Calculated properties

| compound | space group | case | method | calculated Eg^dir [eV] |
|---|---|---|---|---|
| Sc4InN5 | Immm | (010) surface, 9.0 Å film | r2SCAN+rVV10 | 1.170 |